Simulation summary

Task: estimate the SevenNet-0 (machine-learned potential) result for Rh₄Co (space group I4/m).
Answer: lowest optical phonon frequency at Γ (imaginary shown as negative) 123.7 cm^-1

Q: What does SevenNet-0 (machine-learned potential) give for InAg₂LaO₂Se₂ (space group P4mm)?
A: The lowest optical phonon frequency at Γ (imaginary shown as negative) is -30.99 cm^-1.

Task: estimate the PET-OMat-S (machine-learned potential) result for Co₂Mo (space group I4₁/amd).
Answer: lowest optical phonon frequency at Γ (imaginary shown as negative) 99.25 cm^-1

Task: estimate the SG4 result for In₈NiSc₂ (space group P4/mmm).
Answer: lowest optical phonon frequency at Γ (imaginary shown as negative) 52.75 cm^-1

Q: What does PET-OMat-S (machine-learned potential) give for Mn₃Co (space group P4/nmm)?
A: The lowest optical phonon frequency at Γ (imaginary shown as negative) is 96.69 cm^-1.

Task: estimate the PBEsol result for AlGaInSb₃ (space group Cm) (+1.5% uniaxial strain along [001]).
Answer: lowest optical phonon frequency at Γ (imaginary shown as negative) 44.59 cm^-1

Task: estimate the PBEsol result for Sc3Cd2In (space group P4/mmm).
Answer: lowest optical phonon frequency at Γ (imaginary shown as negative) 83.67 cm^-1

Task: estimate the MACE-MPA-0+D3(BJ) (machine-learned potential) result for Ga₂AgCuS₃Te (space group Cm).
Answer: lowest optical phonon frequency at Γ (imaginary shown as negative) 49.79 cm^-1

Q: What does PET-OMat-S (machine-learned potential) give for Cu₇Ag (space group P2/m)?
A: The lowest optical phonon frequency at Γ (imaginary shown as negative) is 57.12 cm^-1.

Q: What does BLYP give for AuRhO2 (space group R-3m)?
A: The lowest optical phonon frequency at Γ (imaginary shown as negative) is 96.41 cm^-1.

Task: estimate the PBEsol result for IrHgO4 (space group P2/m).
Answer: lowest optical phonon frequency at Γ (imaginary shown as negative) 46.17 cm^-1

Task: estimate the WC result for SnBa₆O₈ (space group Fm-3m).
Answer: lowest optical phonon frequency at Γ (imaginary shown as negative) 26.27 cm^-1